| compound | space group | method | remark | formation enthalpy [eV/atom] |
|---|---|---|---|---|
| Zr₂Zn₂Ag₂InAl | P-4m2, No. 115 | r2SCAN+SOC | - | -0.1 |
| VSnS2Se2 | P-3m1 | r2SCAN+rVV10 | - | -0.7 |
| Ni₄NbWAl₆ | C2/m, No. 12 | PBEsol | - | -0.4 |
| Mg₂NH | R-3m, No. 166 | TM | - | -0.5 |
| MgCd₃S₂Se₂ | R3m, No. 160 | LDA | doubtful: it includes the strain energy of another functional's geometry | -0.7 |
| V₅Pt₃ | P-4m2, No. 115 | rev-vdW-DF2 | doubtful: it includes the strain energy of another functional's geometry | -0.4 |
| AlP₃ | R-3m, No. 166 | PET-MAD-S 1.6 (machine-learned potential) | - | -0.3 |
| ZrSn2C3 | Imm2 | PBEsol | - | 0.5 |
| Cs₂ZnF₄ | I4/mmm, No. 139 | LDA | doubtful: it includes the strain energy of another functional's geometry | -2.8 |
| Li₂ScBS₄ | I-4, No. 82 | HSE06 | - | -1.3 |
| TiSi₄C₅ | Cm, No. 8 | r²SCAN | doubtful: it includes the strain energy of another functional's geometry | 0.5 |
| PdPt₅Ag₂ | Immm, No. 71 | PBEsol | - | 0.0 |
| MgCd2S3 | Immm | LDA | - | -0.9 |
| NbSi₃C₄ | P3m1, No. 156 | HSE06 | doubtful: it includes the strain energy of another functional's geometry | -0.1 |
| ZnHfO₃ | R3c, No. 161 | vdW-DF2 | - | -3.0 |
| Ga₂AlNP₂ | Imm2, No. 44 | PET-OMat-S (machine-learned potential) | - | -0.4 |
| Hf₂PtNiGe₂ | R3m, No. 160 | RPA@r2SCAN | - | -0.8 |
| Hg3ZnSeTe3 | Pmm2 | GAM | - | -0.1 |
| HfPdSi | C2/m | r²SCAN | - | -0.9 |
| Ta₂Mo₃W | Cmmm, No. 65 | PBEsol | - | -0.2 |
| CdPbSnS3 | Pmn21 | PBEsol | - | -0.5 |
| Mn₄S₃Te | Cm, No. 8 | PBEsol | not the ground state | -0.2 |
| Ga₇NP₃As₃ | R3m, No. 160 | LDA | doubtful: it includes the strain energy of another functional's geometry | -0.3 |
| AuGaSe₂ | P4₂/m, No. 84 | PBEsol | - | -0.3 |